aqueous-phase Si–N bond breaking by HF in silicon nitride modeled by the Si(NH2)2F-NHSiH3 cluster, 1 further explicit water, etchant at 1 mol/L, associative path by r2SCAN-D4/SMD//B3LYP-D4 (remark: this method missed its lab check; the change with temperature is unreliable; probably overstates the barrier, as another protonated group would leave first; ωB97M-V's Si-N barriers are far below those from measured etch rates) -> log10 of the Eyring rate per bond in s⁻¹ (80 °C, 1 mol/L of etchant) 2.2